1. austinite CaZn(AsO4)(OH): DFT-r2SCAN net magnetic moment 0.00 μB/atom
2. Zn3BeSe4 (I-42m): r²SCAN+rVV10 net magnetic moment 0.00 μB/atom
3. Mg4In3 (Immm): DFT-r2SCAN net magnetic moment 0.00 μB/atom
4. TaV5C4 (C2/m): DFT-r2SCAN net magnetic moment 0.00 μB/atom
5. YIrGe (Pnma): r²SCAN+rVV10 net magnetic moment 0.00 μB/atom
6. Ta3W2 (I4/mmm): r²SCAN+rVV10 net magnetic moment 0.00 μB/atom
7. Ti4NiC2 (Cmcm): DFT-r2SCAN net magnetic moment 0.00 μB/atom
8. SrGa2O4 (P21/c): r²SCANh net magnetic moment 0.00 μB/atom